First-principles data

- alpha-hafnium metal, (0001) surface plane, thickness t = 22.7 Å: DFT (PBE) avg. NN distance rNN 3.063 angstrom, separation of the film's two opposite outermost atomic planes 20.01 angstrom, minimum interatomic distance 2.999 angstrom
- monoclinic caustic soda, (010) surface plane, thickness t = 11.8 Å: HSE06@PBE CBM depth below vacuum 1.3 eV
- ordered Ge0.75Sn0.25 [P3m1, #156], (11-20) surface plane, 8.3-Å-thick slab passivated with hydrogen: DFT (PBEsol) surface energy γ relative to the bulk crystal and gas-phase H2 0.322 J/m^2
- Ga2TiO5 [C2/c, #15], neutral gallium vacancy, 32-atom host supercell: DFT (PBE) net spin magnetisation per cell 2.999 μ_B, max. atomic spin moment ms 0.481 μ_B
- alpha-germanium monotelluride, (11-20) surface plane, thickness t = 8.4 Å: DFT (r2SCAN) VBM depth below vacuum 4.9 eV
- CoNiSi4 [P4/mmm, #123], substitutional copper impurity at the nickel site, substitution level 1/4: DFT (PBEsol) (remark: doubtful: it includes the strain energy of another functional's geometry) substitutional energy 1.8 eV
- MgSb2O6 [P42/mnm], (100) surface, 9.5 Å film: MS2 (remark: doubtful: it includes the strain energy of another functional's geometry) specific surface energy 1.4 J/m^2
- ordered CdS0.5Se0.5 [P3m1, #156]: PBE+D3(BJ) calculated smallest valence-to-conduction band gap at the same k-point 0.872 eV